DFT results

## hydroxylated alpha-Al₂O₃ (0001) carrying 15.3 × 10¹⁴ bridging OH/cm², band of the bend of OH bonded to two Al (the highest in wavenumber of 3 such; 6 modes per cell) at the reacting site before the step O-H* + Hf(MeCp)2Me(OMe) → O-Hf(MeCp)2(OMe)* + CH4, 1.4 nm² cell
DFT-PBEsol results
remark: not checked against measurements; rough, from few k-points
IR intensity per cell summed over both in-plane directions: 890 km/mol

## 3C-SiC in F4̄3m, H in an interstitial position (Hᵢ), 3C polytype, charge 0, spin 1/2, about Cs symmetry, nucleus: Si with 4 C at 1.87 to 1.90 Å, 2.71 Å from the atom with the most spin, mean of 3 alike
PBEsol on HSE06 geometries results
remark: this charge is never the stable one; the cell is far too small for this state
net spin within the atom's Voronoi cell: 0.018 electrons

## the reaction MoOF4* + B* → MoOF3* + BF* on Mo(110)
rev-vdW-DF2 results
Mo–F distance in the transition state, breaking bond: 1.98 Å
TS F···B distance (bond formation): 2.05 Å
modulus of the imaginary harmonic frequency of the transition structure on a rigid slab: 246 cm-1
net atomic Bader charges summed over the adsorbate in the transition state: -2.57 e
zero-point energy contribution to the forward activation barrier: -0.03 eV

## the gas-phase ion-pair formation e⁻ + AlMe3(NHMe2) → AlMe3⁻ + HNMe2⁺ + e⁻
CCSD(T)//ωB97X-D3(BJ) results
remark: not checked against measurements
thermodynamic threshold energy at 0 K: 9.55 eV

## isolated system of one neutral cobalt atom and one neutral tungsten atom, lowest electronic state found, spin-unrestricted
scalar-relativistic r2SCAN results
2M_S at R = 0.7 Å: 5
2M_S at R = 0.8 Å: 3
2M_S at R = 0.9 Å: 3
2M_S at R = 1 Å: 3
2M_S at R = 1.1 Å: 3
2M_S at R = 1.2 Å: 3

## the gas-phase dissociation BF3(NHMe2) → BF3 + HNMe2
r2SCAN-D4//ωB97X-D3(BJ) results
remark: not checked against measurements
bond dissociation energy at 0 K: 1.21 eV

## an isolated pair of neutral Al and Sb atoms, lowest electronic state found, relative to the separate atoms
scalar-relativistic LDA results
remark: not checked against measurements
interaction energy at a separation of 2 Å: -0.978 eV
interaction energy at a separation of 2.2 Å: -2.039 eV
interaction energy at a separation of 2.4 Å: -2.538 eV

## β-Si₃N₄, O-O pair (Oᵢ–Oᵢ), charge -2, C1 symmetry, local vibrational mode: the only one found about its light atoms, an asymmetric N-N-Si stretch
HSE06 at r2SCAN's lattice results
remark: the defect has a further local mode, which wasn't calculated; may lie within the host's longitudinal optical band
harmonic vibrational frequency: 1212 cm-1